Computed values

r²SCAN predicts that the Σ9 (221)[1-10] symmetric tilt grain boundary in fluorite NiSi2 has a shortest Ni-Ni distance of 3.22 Å, a shortest Ni-Si distance of 2.21 Å and a shortest Si-Si distance of 2.32 Å.
rev-vdW-DF2 predicts that NiO2 (R-3m) has a shortest Ni-Ni distance of 2.806 Å, a shortest Ni-O distance of 1.875 Å and a shortest O-O distance of 2.487 Å.